PBE0-D3(BJ) predicts that gaseous Ta(allyl)Cl4 has a dipole moment μ of 2.84 D, an E_HOMO of -7.56 eV, a calculated ΔE_HOMO-LUMO of 4.16 eV, an E_ZPVE of 199.8 kJ/mol, a molar entropy under standard conditions of pressure, 298 K of 458 J/(mol K) and a harmonic wavenumber of the most intense infrared absorption of 372 cm⁻¹.
ωB97M-V without VV10//ωB97X-D3(BJ) predicts that gaseous IrCp(CO)2 (name: dicarbonyl(cyclopentadienyl)iridium) has a molecular dipole moment of 3.60 D.